Computed values

DFT (PBEsol) predicts that Nb4MoNi in P4/mmm has a bulk modulus K of 204 GPa.